## cubic FeIr3 intermetallic (Pm-3m, cubic)
r2SCAN + spin-orbit coupling results
anisotropy constant K: -23.4 MJ/m³
magnetocrystalline anisotropy (MCA): -8.0 meV per magnetic atom

## orthorhombic CsEuZnO3 (cesium europium zinc oxide) (Cmcm, orthorhombic)
HSE results
calculated minimum direct band gap: 3.44 eV

## tetragonal Ca2Cu7Al intermetallic (P-4m2, tetragonal)
r²SCAN results
ΔEf: -0.1 eV per atom

## ScRu6As4 (P-6m2)
r²SCAN results
450 nm reflectance: 51 %
550 nm reflectance: 55 %
633 nm reflectance: 54 %
650 nm reflectance: 55 %

## trigonal Cs3Ca2HgF9 (cesium calcium mercury fluoride) (P-3m1, trigonal)
r²SCAN results
average Bader charge of Cs: 0.91 e
average Bader charge of Ca: 1.67 e
average Bader charge of Hg: 1.31 e
average Bader charge of F: -0.82 e

## tetragonal InSnSe (indium tin selenide) (I4/mmm, tetragonal)
r2SCAN+rVV10 results
mean atomic volume: 26 Å³/atom

## KDyVCl6 (P-31c)
r2SCAN+U+rVV10 results
ΔEf: -2.2 eV per atom

## tetragonal NiCu2Al3 intermetallic (P4/mmm, tetragonal)
r²SCAN results
Ni 3d electron count per atom (filled states): 9.0
occupied Ni 3d band center relative to the Fermi level: -2.64 eV
Cu 3d electron count per atom (filled states): 9.7
occupied Cu 3d band center relative to the Fermi level: -4.50 eV
Al 3p electron count per atom (filled states): 2.5
occupied Al 3p band center relative to the Fermi level: -4.80 eV